First-principles data

amorphous 1:3:2 indium-gallium-zinc oxide, O atom (bonded to 3 Ga and 1 Zn; to 2 Ga and 1 Zn without the defect; 2.45 Å from the defect) at interstitial H (charge -1; as H on metal; nearest metals Ga at 1.8 Å, Zn at 1.8 Å, Zn at 2.8 Å, In at 2.9 Å and Ga at 3.1 Å); LAK on r2SCAN geometries (remark: such values missed their lab check; a learned potential made the glass; usually not the lowest form at this charge); NQCC C_Q for ¹⁷O 3.53 MHz
ZnO (zinc oxide), substitutional Mo on the Zn site (Mo$_\text{Zn}$), μ$_{tot}$(q = +3) = 1 μB, μ$_{tot}$(q = +2) = 2 μB; DD-r2SCAN; (3+/2+) thermodynamic transition level above the valence band edge 1.35 eV; (3+/2+) thermodynamic transition level below the conduction band edge 2.00 eV